{"formula": "CoZn", "sg": "Pmma", "xc": "r²SCAN", "DOS(E_F) [per eV per atom]": 0.67}
{"formula": "NbO(PO4) (niobium oxyphosphate)", "sg": "P4/n", "xc": "r²SCAN", "B_0 [GPa]": 60}